Relaxed structures from a DFT study of a Si vacancy near the interface of ZrO2/SiO2 on Si(001)

They can include metastable forms and reference structures, such as a clean host or a free molecule. Learned potentials proposed many of the starting structures, and made any amorphous part.

A periodic cell (H4O130Si121Zr33, net moment 2 μB), relaxed in HSE06:
288
Lattice="10.8885 0 0 0 10.8885 0 1.0815 -0.3679 38.1182" pbc="T T T"
O 2.859 2.72 0.182
O 8.325 8.112 0.243
Si 4.035 3.843 0.312
Si 9.469 9.264 0.298
Si 1.6 1.721 0.442
Si 2.01 7.048 0.399
Si 7.206 6.973 0.528
Si 4.109 9.387 0.464
Si 7.511 1.796 0.601
Si 9.178 3.571 0.653
Si 0.249 8.142 1.574
Si 8.486 0.015 1.744
Si 2.829 0.05 1.654
Si 5.675 2.778 1.685
Si 3.026 5.453 1.744
Si 8.307 5.384 1.834
Si 5.64 8.192 1.782
Si 0.105 2.752 1.881
Si 4.272 1.381 3.011
Si 9.79 6.791 3.029
Si 1.53 9.527 3.032
Si 1.559 4.149 3.101
Si 7.041 9.574 3.083
Si 9.784 1.289 3.225
Si 6.922 4.103 3.192
Si 4.341 6.795 3.154
Si 5.636 0.033 4.413
Si 2.926 2.738 4.415
Si 2.914 8.183 4.414
Si 8.411 8.166 4.401
Si 8.349 2.706 4.468
Si 0.214 5.48 4.474
Si 0.257 10.831 4.526
Si 5.639 5.464 4.568
Si 1.604 1.362 5.827
Si 6.98 1.371 5.819
Si 4.24 4.096 5.845
Si 9.723 4.089 5.814
Si 1.579 6.836 5.814
Si 7.049 6.841 5.832
Si 4.29 9.539 5.783
Si 9.741 9.495 5.835
Si 8.359 -0.005 7.14
Si 5.675 8.215 7.148
Si 2.962 -0.001 7.189
Si 0.211 2.725 7.161
Si 5.624 2.742 7.171
Si 2.907 5.479 7.182
Si 8.373 5.458 7.196
Si 0.217 8.143 7.192
Si 9.713 1.356 8.492
Si 1.563 4.115 8.511
Si 6.881 4.195 8.528
Si 1.684 9.409 8.522
Si 7.025 9.542 8.526
Si 4.312 1.376 8.555
Si 9.743 6.802 8.567
Si 11.097 -0.073 9.837
Si 3.148 7.966 9.844
Si 5.694 0.015 9.893
Si 8.3 2.744 9.871
Si 2.947 2.785 9.86
Si 11.1 5.431 9.909
Si 5.444 5.631 9.867
Si 8.36 8.172 9.9
Si 1.561 1.36 11.082
Si 9.675 4.079 11.213
Si 1.627 6.79 11.223
Si 6.946 6.824 11.228
Si 4.378 9.477 11.201
Si 7.021 1.359 11.306
Si 4.295 4.134 11.286
Si 9.714 9.526 11.278
Si 2.957 0.043 12.393
Si 11.052 2.636 12.448
Si 8.31 5.448 12.577
Si 11.125 8.159 12.574
Si 8.335 -0.044 12.713
Si 5.667 2.734 12.662
Si 2.95 5.494 12.663
Si 5.699 8.185 12.686
Si 1.508 4.02 13.744
Si 1.667 9.588 13.761
Si 4.263 1.297 13.914
Si 9.717 6.81 13.92
Si 9.78 1.317 13.953
Si 6.997 4.113 14.044
Si 4.256 6.914 14.084
Si 7.015 9.487 14.193
Si 2.613 2.498 15.088
Si 10.903 5.171 15.077
Si 0.556 0.168 15.181
Si 8.707 2.956 15.215
Si 3.285 8.775 15.242
Si 5.095 10.409 15.246
Si 5.858 5.763 15.348
Si 8.254 7.844 15.49
O 1.567 1.366 15.625
O 9.807 4.086 15.687
O 7.074 6.76 15.778
H 0.789 5.811 16.163
O 3.048 3.299 16.433
H 5.351 -0.026 16.643
O 8.163 2.192 16.553
O 11.203 10.235 16.581
O 2.505 8.668 16.713
O 5.144 5.404 16.766
O 8.925 8.083 16.979
Si 1.294 9.367 17.56
Si 2.587 3.382 17.982
O 6.483 3.547 17.956
O 10.047 5.926 18.047
Si 7.87 2.722 18.054
O 1.074 3.999 18.108
Si 5.321 4.646 18.173
Si 9.801 7.515 18.234
O 11.24 8.251 18.248
O 9.234 3.487 18.52
O 2.646 1.909 18.617
O 3.828 4.204 18.652
Si 10.509 4.504 18.686
O 1.963 10.272 18.721
O 7.489 1.516 19.034
O 5.932 5.566 19.358
Si 2.053 0.762 19.567
O 9.037 7.772 19.67
O 11.44 1.249 19.96
O 6.644 10.114 20.052
Si 7.531 0.572 20.33
O 10.718 4.726 20.263
O 9.116 0.257 20.544
O 2.93 0.594 20.909
Si 6.373 5.205 20.876
Si 10.388 1.029 21.142
O 7.821 4.561 21.153
Si 9.204 8.007 21.273
Zr 5.977 8.824 21.372
O 5.284 4.171 21.52
O 6.355 6.672 21.579
O 7.061 1.238 21.716
O 10.376 8.959 21.666
O 3.258 5.775 21.768
Zr 9.721 4.476 21.885
O 10.031 2.417 21.963
O 4.137 8.248 21.973
O 9.323 6.6 22.124
O 7.855 8.584 22.075
O 2.856 3.167 22.242
Si 3.897 4.383 22.287
O 1.549 7.693 22.262
O 11.051 0.29 22.426
Si 3.019 7.197 22.48
O 5.386 10.292 22.666
Zr 3.138 1.046 22.827
O 11.282 4.809 23.235
Zr 0.692 9.237 23.215
Zr 7.58 6.649 23.404
O 2.587 9.975 23.372
Zr 6.58 0.877 23.616
O 4.876 1.946 23.676
O 1.606 1.83 23.82
O 3.859 4.604 23.94
O 6.47 5.037 23.944
O 8.855 4.892 24.02
Zr 10.435 1.556 24.055
O 8.414 2.014 24.101
O 3.348 7.22 24.146
O 5.885 7.631 24.143
Zr 4.438 9.22 24.238
Zr 1.853 3.842 24.255
Zr 10.423 6.04 24.83
O 11.461 7.849 24.783
O 8.722 7.458 24.873
O 10.642 10.637 24.853
O 6.234 10.176 24.991
Zr 7.512 3.638 25.146
Zr 5.035 5.948 25.105
O 3.715 0.324 25.2
O 11.005 3.083 25.359
O 6.576 1.703 25.627
O 1.378 5.495 25.557
Zr 4.536 2.206 25.826
O 2.714 3.033 25.996
O 5.592 4.029 26.059
Zr 2.141 7.324 26.14
O 3.71 8.773 26.142
O 6.701 6.288 26.457
O 3.754 6.039 26.64
O 8.607 9.779 26.634
O 9.784 6.018 26.708
Zr 6.813 -0.221 26.87
Zr 8.306 7.596 26.886
Zr 10.526 10.435 26.92
O 1.479 0.796 27.008
O 7.993 3.764 27.044
O 1.288 9.141 27.014
Zr 3.034 10.475 27.041
O 9.94 1.476 27.173
Zr 0.944 2.739 27.265
O 4.717 0.906 27.469
O 6.498 8.851 27.703
Zr 6.507 4.926 28.024
O 9.984 7.957 28.137
O 1.897 6.88 28.193
O 7.268 1.154 28.308
O 10.396 3.94 28.332
Zr 8.896 2.504 28.548
O 2.258 3.771 28.456
O 4.921 3.684 28.605
Zr 3.365 5.48 28.642
O 8.036 6.196 28.676
Zr 9.967 5.89 28.882
O 5.211 6.408 28.989
O 2.804 9.693 29.025
O 10.629 10.349 29.021
Zr 0.839 8.532 29.132
Zr 5.609 1.891 29.355
O 0.893 1.893 29.536
Zr 5.788 8.342 29.548
O 7.306 3.472 29.565
O 5.413 10.507 29.813
O 3.732 1.522 30.041
O 11.051 6.972 30.264
O 9.244 1.863 30.437
Zr 2.346 2.975 30.365
O 2.874 5.116 30.523
O 7.392 8.236 30.556
Zr 3.616 10.373 30.682
Zr 10.889 0.496 30.755
O 9.561 4.64 30.942
O 0.929 9.378 31.047
O 4.448 8.501 31.077
O 5.857 2.502 31.424
Zr 7.927 3.257 31.575
O 1.953 0.88 31.78
O 1.075 3.698 31.86
Si 7.72 8.432 32.125
O 3.534 3.412 32.227
Si 10.596 4.509 32.162
O 7.087 4.945 32.278
Zr 11.172 7.903 32.331
O 2.434 7.229 32.44
O 9.185 7.884 32.382
O 9.886 0.099 32.46
O 7.467 9.975 32.509
Zr 2.535 5.2 32.646
Si 4.839 2.611 32.694
O 7.838 1.729 32.818
O 11.248 5.842 32.784
O 3.205 9.86 32.879
O 6.536 7.605 32.952
Si 8.42 0.263 33.116
O 4.254 1.138 33.066
Si 2.745 0.497 33.167
O 4.759 5.969 33.164
Zr 4.082 7.982 33.162
O 9.808 3.615 33.296
Si 6.404 5.959 33.298
O 5.435 3.31 34.042
O 11.191 8.723 34.138
O 1.928 0.799 34.492
O 2.439 5.236 34.604
O 8.276 0.085 34.738
O 7.211 5.851 34.71
Si 10.01 3.45 34.947
O 3.424 7.638 35.013
O 11.529 2.89 35.306
O 3.499 2.528 35.536
O 8.817 2.513 35.461
O 9.646 4.915 35.515
O 9.271 7.466 35.456
Si 1.97 1.947 35.647
Si 5.122 2.79 35.571
Si 2.453 6.477 35.64
Si 10.76 8.145 35.574
O 6.221 1.578 35.712
Si 8.497 6.064 35.689
Si 7.832 1.255 35.76
O 11.838 7.001 35.935
O 5.44 3.785 36.827
O 10.807 9.219 36.821
O 1.887 1.242 37.104
O 2.882 5.907 37.1
O 7.867 6.007 37.184
O 8.165 0.798 37.263
H 10.735 3.623 37.439
H 5.838 9.594 37.373
O 4.111 7.886 38.106

A periodic cell (H4O130Si121Zr33), relaxed in HSE06:
288
Lattice="10.8885 0 0 0 10.8885 0 1.0815 -0.3679 38.1182" pbc="T T T"
O 2.978 8.266 0.037
O 2.876 2.694 0.211
Si 4.037 3.835 0.339
O 8.319 8.107 0.274
Si 9.468 9.252 0.336
Si 1.983 7.036 0.438
Si 1.608 1.707 0.471
Si 4.096 9.367 0.502
Si 7.508 1.796 0.637
Si 7.227 6.948 0.572
Si 9.18 3.57 0.7
Si 0.222 8.122 1.649
Si 2.831 0.033 1.703
Si 5.674 2.786 1.728
Si 8.473 0.001 1.769
Si 3.024 5.449 1.767
Si 5.631 8.153 1.805
Si 0.116 2.747 1.908
Si 8.341 5.381 1.914
Si 4.272 1.379 3.048
Si 1.557 4.16 3.127
Si 1.534 9.496 3.085
Si 7.029 9.538 3.102
Si 9.783 1.278 3.233
Si 6.92 4.115 3.241
Si 4.334 6.778 3.198
Si 9.792 6.788 3.176
Si 5.633 0 4.422
Si 2.914 2.745 4.431
Si 8.358 2.703 4.477
Si 8.312 8.138 4.521
Si 2.926 8.158 4.488
Si 0.237 10.81 4.539
Si 0.308 5.489 4.598
Si 5.617 5.458 4.635
Si 7.015 1.309 5.789
Si 1.561 1.393 5.801
Si 9.709 4.113 5.821
Si 9.749 9.447 5.849
Si 4.271 9.559 5.832
Si 4.255 4.042 5.894
Si 1.758 6.779 6.018
Si 6.867 6.866 6.028
Si 8.373 -0.041 7.138
Si 5.659 2.646 7.132
Si 2.916 0.063 7.151
Si 11.07 2.732 7.154
Si 8.34 5.457 7.209
Si 0.243 8.113 7.21
Si 3.183 5.391 7.504
Si 5.381 8.246 7.462
Si 9.703 1.346 8.482
Si 4.304 1.361 8.547
Si 6.946 4.046 8.482
Si 1.562 4.062 8.529
Si 1.601 9.534 8.48
Si 7.001 9.561 8.533
Si 9.734 6.788 8.564
Si 5.315 5.365 9.581
Si 3.24 8.218 9.573
Si 11.033 -0.064 9.832
Si 5.721 0.062 9.902
Si 2.9 2.705 9.873
Si 8.341 2.712 9.865
Si 11.127 5.438 9.886
Si 8.306 8.136 9.87
Si 6.774 6.748 11.027
Si 1.761 6.842 11.032
Si 1.506 1.324 11.099
Si 4.274 4.053 11.241
Si 9.68 4.094 11.186
Si 4.375 9.538 11.166
Si 9.684 9.484 11.242
Si 7.052 1.368 11.31
Si 2.933 0.036 12.388
Si 11.029 2.645 12.442
Si 8.211 5.446 12.451
Si 11.178 8.133 12.455
Si 5.665 2.715 12.641
Si 2.969 5.51 12.559
Si 5.657 8.14 12.582
Si 8.338 -0.074 12.688
Si 1.519 4.049 13.68
Si 1.647 9.56 13.733
Si 9.683 6.798 13.77
Si 4.258 1.288 13.893
Si 9.761 1.303 13.933
Si 6.982 4.114 13.999
Si 4.249 6.899 14.036
Si 6.993 9.437 14.107
Si 2.614 2.516 15.041
Si 10.865 5.183 14.976
Si 0.551 0.168 15.143
Si 8.691 2.956 15.174
Si 3.272 8.754 15.204
Si 5.089 10.372 15.187
Si 5.859 5.759 15.308
Si 8.266 7.83 15.413
O 1.558 1.383 15.552
O 9.803 4.085 15.62
O 7.102 6.734 15.717
H 0.702 5.889 16.057
O 3.034 3.307 16.398
O 8.146 2.211 16.523
H 5.388 -0.092 16.585
O 11.222 10.258 16.56
O 5.156 5.422 16.739
O 2.51 8.668 16.687
O 8.947 8.072 16.903
Si 1.304 9.378 17.534
Si 2.579 3.393 17.948
O 6.475 3.555 17.939
Si 7.865 2.734 18.028
O 10.048 5.939 18.022
O 1.07 4.017 18.073
Si 5.319 4.661 18.147
Si 9.801 7.529 18.189
O 11.239 8.267 18.215
O 9.231 3.501 18.483
O 2.631 1.924 18.592
O 3.823 4.216 18.614
Si 10.506 4.516 18.658
O 1.975 10.279 18.698
O 7.496 1.531 19.017
O 5.924 5.573 19.342
Si 2.051 0.772 19.545
O 9.039 7.795 19.63
O 11.435 1.244 19.946
O 6.634 10.135 20.041
O 10.713 4.726 20.239
Si 7.525 0.59 20.318
O 9.107 0.266 20.54
O 2.93 0.612 20.889
Si 6.372 5.213 20.86
Si 10.385 1.034 21.131
O 7.82 4.567 21.135
Si 9.206 8.017 21.238
Zr 5.977 8.837 21.36
O 5.285 4.181 21.511
O 6.354 6.68 21.565
O 10.382 8.96 21.647
O 7.053 1.257 21.705
O 3.262 5.787 21.764
O 10.034 2.426 21.95
Zr 9.723 4.486 21.867
O 4.139 8.261 21.97
O 7.859 8.594 22.047
O 9.317 6.608 22.09
O 2.859 3.179 22.235
Si 3.901 4.394 22.282
O 1.553 7.701 22.26
O 11.044 0.295 22.418
Si 3.025 7.208 22.478
O 5.392 10.3 22.662
Zr 3.136 1.057 22.809
O 11.282 4.815 23.225
Zr 0.691 9.244 23.205
Zr 7.583 6.658 23.388
O 2.588 9.99 23.362
Zr 6.581 0.889 23.608
O 4.871 1.949 23.673
O 1.607 1.839 23.808
O 3.863 4.615 23.934
O 6.473 5.049 23.942
Zr 10.436 1.566 24.047
O 8.857 4.904 24.006
O 8.416 2.024 24.094
O 3.352 7.231 24.143
O 5.89 7.64 24.137
Zr 1.856 3.851 24.249
Zr 4.44 9.232 24.236
Zr 10.425 6.048 24.824
O 11.463 7.859 24.778
O 10.648 -0.237 24.853
O 8.722 7.463 24.863
O 6.237 10.188 24.989
Zr 7.515 3.649 25.145
Zr 5.039 5.958 25.105
O 3.717 0.326 25.208
O 11.008 3.088 25.356
O 1.38 5.503 25.549
O 6.578 1.715 25.62
Zr 4.537 2.209 25.826
O 2.716 3.04 25.991
O 5.594 4.037 26.057
Zr 2.143 7.331 26.141
O 3.714 8.778 26.142
O 6.704 6.298 26.459
O 3.755 6.046 26.64
O 8.615 9.786 26.632
O 9.786 6.026 26.703
Zr 6.82 -0.214 26.87
Zr 8.312 7.602 26.882
Zr 10.534 10.445 26.922
O 1.488 0.804 27.017
O 7.995 3.77 27.046
O 1.293 9.148 27.018
Zr 3.041 10.478 27.048
O 9.948 1.485 27.183
Zr 0.948 2.747 27.264
O 4.724 0.913 27.473
O 6.507 8.862 27.711
Zr 6.51 4.933 28.025
O 9.988 7.96 28.14
O 1.895 6.883 28.194
O 7.272 1.163 28.308
O 10.401 3.949 28.335
O 2.263 3.775 28.459
Zr 8.9 2.512 28.556
O 4.927 3.689 28.609
Zr 3.367 5.487 28.647
O 8.04 6.202 28.678
Zr 9.973 5.9 28.884
O 5.214 6.416 28.991
O 2.81 9.695 29.035
O 10.636 10.353 29.026
Zr 0.841 8.537 29.14
Zr 5.614 1.898 29.362
O 0.896 1.899 29.551
O 7.311 3.479 29.575
Zr 5.796 8.348 29.559
O 5.418 10.512 29.823
O 3.738 1.527 30.05
O 11.053 6.977 30.271
O 9.245 1.863 30.443
Zr 2.353 2.981 30.372
O 2.88 5.122 30.53
O 7.393 8.237 30.578
Zr 3.623 10.375 30.694
Zr 10.893 0.499 30.765
O 9.566 4.638 30.958
O 4.459 8.506 31.092
O 0.93 9.381 31.058
O 5.863 2.508 31.437
Zr 7.932 3.26 31.587
O 1.959 0.88 31.794
O 1.086 3.703 31.871
Si 7.727 8.434 32.145
O 3.543 3.419 32.237
Si 10.604 4.509 32.177
O 7.102 4.944 32.314
O 9.193 7.886 32.396
Zr 11.178 7.908 32.35
O 9.893 0.106 32.474
O 2.442 7.233 32.457
O 7.477 9.977 32.532
Si 4.846 2.615 32.709
Zr 2.543 5.203 32.66
O 7.846 1.733 32.832
O 11.256 5.845 32.794
O 3.212 9.861 32.895
O 6.55 7.606 32.98
Si 8.429 0.268 33.135
O 4.258 1.142 33.079
Si 2.751 0.498 33.181
O 4.771 5.973 33.186
Zr 4.089 7.983 33.182
O 9.827 3.61 33.313
Si 6.415 5.961 33.33
O 5.435 3.311 34.062
O 11.185 8.719 34.163
O 1.937 0.797 34.511
O 2.451 5.235 34.62
O 7.215 5.853 34.749
O 8.288 0.093 34.759
Si 10.023 3.447 34.965
O 3.432 7.634 35.034
O 11.537 2.883 35.337
O 8.824 2.519 35.48
O 9.664 4.915 35.525
O 9.271 7.463 35.496
O 3.504 2.523 35.562
Si 5.126 2.789 35.592
Si 10.763 8.139 35.602
O 6.229 1.579 35.727
Si 1.977 1.937 35.673
Si 8.509 6.053 35.723
Si 2.459 6.472 35.66
Si 7.84 1.261 35.782
O 11.842 6.991 35.946
O 5.441 3.778 36.853
O 10.822 9.201 36.86
O 1.899 1.23 37.13
O 2.873 5.907 37.128
O 7.904 5.963 37.229
O 8.165 0.815 37.29
H 5.822 9.565 37.404
H 10.715 3.64 37.483

A periodic cell (H4O130Si121Zr33, charge -1, net moment 1 μB), relaxed in HSE06:
288
Lattice="10.8885 0 0 0 10.8885 0 1.0815 -0.3679 38.1182" pbc="T T T"
O 2.944 8.326 0.022
O 2.82 2.756 0.184
O 8.28 8.141 0.242
Si 4 3.875 0.342
Si 9.426 9.291 0.327
Si 1.96 7.09 0.437
Si 1.566 1.756 0.473
Si 4.053 9.433 0.506
Si 7.467 1.829 0.644
Si 7.165 7.004 0.555
Si 9.129 3.609 0.696
Si 0.19 8.17 1.623
Si 2.791 0.103 1.713
Si 5.627 2.811 1.731
Si 8.439 0.04 1.774
Si 2.99 5.495 1.769
Si 5.586 8.22 1.803
Si 0.07 2.79 1.906
Si 8.258 5.423 1.88
Si 4.22 1.446 3.09
Si 1.516 4.198 3.13
Si 9.719 6.835 3.099
Si 1.495 9.553 3.067
Si 6.977 9.607 3.11
Si 9.749 1.318 3.244
Si 6.87 4.143 3.238
Si 4.3 6.829 3.196
Si 0.222 -0.028 4.548
Si 5.578 0.057 4.46
Si 8.311 2.735 4.487
Si 2.886 2.837 4.497
Si 0.179 5.526 4.515
Si 2.875 8.214 4.463
Si 8.306 8.198 4.469
Si 5.588 5.505 4.628
Si 1.566 1.404 5.841
Si 6.933 1.409 5.835
Si 9.683 4.124 5.828
Si 9.685 9.53 5.836
Si 1.547 6.865 5.874
Si 6.936 6.888 5.947
Si 4.253 9.557 5.851
Si 4.179 4.217 5.976
Si 8.329 0.034 7.144
Si 2.911 0.039 7.213
Si 5.584 2.776 7.197
Si 11.068 2.76 7.171
Si 8.334 5.481 7.219
Si 11.034 8.174 7.197
Si 2.897 5.674 7.403
Si 5.505 8.21 7.358
Si 9.664 1.406 8.501
Si 1.536 4.13 8.532
Si 1.5 9.548 8.493
Si 7.026 9.568 8.531
Si 4.304 1.376 8.572
Si 6.905 4.162 8.558
Si 9.728 6.793 8.586
Si 4.012 7.197 9.091
Si 11.011 -0.01 9.832
Si 5.7 0.013 9.905
Si 8.291 2.746 9.89
Si 2.941 2.784 9.864
Si 11.091 5.428 9.941
Si 8.353 8.169 9.903
Si 5.55 5.543 9.956
Si 4.399 9.242 10.906
Si 1.787 6.828 10.955
Si 1.586 1.31 11.065
Si 9.702 4.037 11.224
Si 7.04 1.333 11.306
Si 4.322 4.074 11.317
Si 7.034 6.768 11.277
Si 9.735 9.497 11.273
Si 3.009 10.739 12.207
Si 11.098 2.593 12.439
Si 11.232 8.086 12.437
Si 8.376 5.401 12.611
Si 2.95 5.511 12.566
Si 5.702 8.158 12.604
Si 8.351 -0.082 12.696
Si 5.68 2.674 12.668
Si 1.553 4.014 13.698
Si 1.702 9.531 13.688
Si 4.251 1.171 13.793
Si 9.798 1.282 13.925
Si 9.809 6.793 13.877
Si 7.016 4.064 14.043
Si 4.279 6.88 14.02
Si 7.021 9.445 14.146
Si 2.64 2.436 15.003
Si 0.585 0.122 15.106
Si 10.951 5.141 15.052
Si 8.744 2.927 15.195
Si 3.311 8.728 15.19
Si 5.104 10.36 15.194
Si 5.889 5.743 15.298
Si 8.297 7.814 15.431
O 1.572 1.337 15.57
O 9.844 4.061 15.671
O 7.13 6.715 15.727
H 0.837 5.753 16.155
O 3.095 3.212 16.375
O 8.219 2.159 16.549
O 11.242 10.193 16.52
H 5.338 -0.03 16.581
O 5.181 5.411 16.739
O 2.539 8.631 16.68
O 8.945 8.046 16.949
Si 1.325 9.335 17.506
Si 2.626 3.335 17.914
O 6.533 3.548 17.931
Si 7.911 2.708 18.03
O 10.085 5.904 18.044
O 1.117 3.967 18.077
Si 5.353 4.631 18.126
Si 9.829 7.496 18.196
O 11.266 8.234 18.22
O 9.274 3.464 18.52
O 2.667 1.88 18.594
O 3.864 4.16 18.592
Si 10.555 4.476 18.654
O 1.974 10.244 18.689
O 7.513 1.521 19.035
O 5.934 5.54 19.344
Si 2.061 0.733 19.528
O 9.074 7.758 19.65
O 11.45 1.224 19.939
O 6.655 10.116 20.05
O 10.758 4.694 20.244
Si 7.543 0.574 20.323
O 9.123 0.246 20.559
O 2.93 0.577 20.887
Si 6.376 5.187 20.857
Si 10.407 1.018 21.128
O 7.829 4.557 21.152
Si 9.221 7.992 21.25
Zr 5.987 8.811 21.35
O 5.29 4.158 21.519
O 6.35 6.654 21.567
O 7.065 1.24 21.711
O 10.375 8.953 21.68
Zr 9.743 4.472 21.849
O 3.268 5.771 21.768
O 10.047 2.407 21.954
O 4.146 8.246 21.98
O 7.862 8.557 22.048
O 9.34 6.587 22.111
O 2.856 3.166 22.231
Si 3.903 4.375 22.281
O 1.559 7.69 22.263
O 11.082 0.289 22.416
Si 3.029 7.193 22.48
O 5.416 10.27 22.66
Zr 3.126 1.045 22.795
O 11.284 4.801 23.229
Zr 0.701 9.235 23.213
Zr 7.584 6.63 23.382
O 2.601 9.976 23.368
Zr 6.583 0.874 23.603
O 4.868 1.925 23.661
O 1.613 1.833 23.82
O 3.865 4.592 23.936
O 6.472 5.028 23.947
Zr 10.441 1.559 24.041
O 8.858 4.887 24.019
O 8.419 2.008 24.098
O 3.353 7.213 24.146
O 5.893 7.619 24.14
Zr 4.449 9.214 24.23
Zr 1.855 3.842 24.254
Zr 10.422 6.04 24.819
O 11.463 7.851 24.782
O 8.716 7.452 24.86
O 10.646 10.644 24.851
O 6.232 10.176 24.993
Zr 7.518 3.635 25.145
Zr 5.037 5.944 25.106
O 3.714 0.321 25.215
O 11.006 3.078 25.359
O 6.574 1.706 25.616
O 1.375 5.495 25.552
Zr 4.531 2.201 25.814
O 2.714 3.036 26
O 5.593 4.028 26.065
Zr 2.141 7.324 26.143
O 3.708 8.771 26.139
O 6.696 6.298 26.462
O 3.753 6.037 26.641
O 8.608 9.782 26.63
O 9.784 6.026 26.701
Zr 6.816 -0.21 26.869
Zr 8.308 7.598 26.876
Zr 10.528 10.442 26.921
O 1.479 0.799 27.017
O 7.991 3.77 27.047
O 1.29 9.146 27.017
Zr 3.036 10.476 27.042
O 9.939 1.48 27.184
Zr 0.943 2.743 27.268
O 4.716 0.92 27.473
O 6.49 8.871 27.71
Zr 6.505 4.933 28.026
O 9.985 7.963 28.133
O 1.895 6.886 28.194
O 7.263 1.166 28.309
O 10.394 3.95 28.333
O 2.253 3.778 28.462
Zr 8.894 2.513 28.556
O 4.917 3.704 28.618
Zr 3.366 5.485 28.651
O 8.037 6.204 28.674
Zr 9.968 5.901 28.883
O 5.209 6.424 28.993
O 2.804 9.7 29.034
O 10.626 10.355 29.024
Zr 0.837 8.54 29.139
Zr 5.602 1.902 29.363
O 0.883 1.903 29.545
O 7.302 3.482 29.571
Zr 5.778 8.36 29.555
O 5.407 10.532 29.828
O 3.722 1.54 30.046
O 11.046 6.983 30.265
O 9.237 1.871 30.443
Zr 2.335 2.991 30.377
O 2.863 5.13 30.529
O 7.38 8.257 30.564
Zr 3.608 10.391 30.694
Zr 10.88 0.505 30.764
O 9.555 4.652 30.948
O 4.443 8.522 31.086
O 0.919 9.39 31.055
O 5.846 2.522 31.434
Zr 7.918 3.273 31.586
O 1.942 0.896 31.788
O 1.065 3.714 31.873
Si 7.712 8.446 32.134
O 3.523 3.43 32.236
Si 10.585 4.525 32.173
O 7.076 4.96 32.289
O 2.424 7.246 32.449
O 9.177 7.893 32.379
Zr 11.164 7.922 32.352
O 9.877 0.116 32.472
O 7.464 9.987 32.527
Si 4.829 2.63 32.708
Zr 2.526 5.217 32.665
O 7.828 1.741 32.818
O 11.239 5.859 32.791
O 3.192 9.878 32.887
O 6.528 7.618 32.959
Si 8.412 0.28 33.135
O 4.242 1.154 33.068
Si 2.732 0.516 33.179
O 4.748 5.987 33.172
Zr 4.071 8 33.178
O 9.793 3.636 33.306
Si 6.393 5.973 33.312
O 5.418 3.33 34.057
O 11.162 8.747 34.15
O 1.914 0.821 34.502
O 2.433 5.265 34.618
O 7.194 5.867 34.723
O 8.262 0.112 34.756
Si 9.992 3.472 34.964
O 3.411 7.662 35.02
O 11.511 2.911 35.314
O 3.479 2.549 35.538
O 8.793 2.537 35.462
O 9.629 4.939 35.521
O 9.247 7.487 35.463
Si 5.102 2.813 35.593
Si 10.733 8.17 35.595
O 6.201 1.598 35.716
Si 1.952 1.965 35.667
Si 8.476 6.084 35.713
Si 2.437 6.505 35.662
Si 7.812 1.281 35.783
O 11.817 7.022 35.927
O 5.418 3.805 36.846
O 10.783 9.236 36.841
O 1.866 1.263 37.119
O 2.859 5.951 37.123
O 7.845 6.025 37.202
O 8.139 0.842 37.287
H 5.774 9.634 37.406
H 10.663 3.653 37.468
